DFT results

[HSE06] ZrTiSnS6, neutral Sn-on-Ti antisite in a sheet, periodic cell with 36 atoms: calculated widest gap near the Fermi level = 1.525 eV, calculated gap between filled and empty levels = 1.525 eV
[r²SCAN] Cd4Zn3S5Te2 (space group R3m), neutral S vacancy (site 3 of 5), periodic cell with 42 atoms: calculated gap between filled and empty levels = 0.000 eV
[HSE06] Li3Ca2Sc3 (space group Amm2): density of states within about 0.4 eV of the Fermi level = 0.958 states/eV per atom, highest zone-centre vibration of the computed cell = 317.9 cm⁻¹
[HSE06] Pb2SnS2Se (space group P-3m1), (11-20) surface plane, 8.4 Å thin film: surface energy = 0.15 J/m2
[LDA] Ga7Te10 (space group R32), I incorporated on the Te sublattice (site 1 of 5), on 1 of 20 sublattice sites (remark: doubtful: it includes the strain energy of another functional's geometry): substitution energy = 0.32 eV
[PBEsol] Ta12SnAu3 (space group Fm-3): bulk modulus = 208 GPa
[r²SCAN] VRuCoNi (space group Pmmm), neutral vanadium vacancy, relative to the pure elements, supercell of 32 atoms (remark: doubtful): formation energy = 3.19 eV
[PBEsol] Bi3SbS6 (space group Cmc21), (100) surface, 10.9 Å film (remark: doubtful: the cells may differ in a second way, such as a distortion that only some of them made, so their differences needn't come from the stated change): electron affinity = 3.67 eV